compound  space group  method  occupied Ni d-band center [eV]
cubic nickel diphosphide  Pa-3  r²SCAN  -3.18